SiH3CH3 adsorbed on the Mo(110) surface | rev-vdW-DF2 (remark: this method missed its lab check on binding energies; some starts fell apart, so it may be short-lived) | Gibbs free energy change on adsorption (harmonic) at 200 °C and 10 Pa: -0.85 eV | Gibbs free energy change on adsorption (harmonic) at 300 °C and 10 Pa: -0.59 eV | Gibbs free energy change on adsorption (harmonic) at 400 °C and 10 Pa: -0.34 eV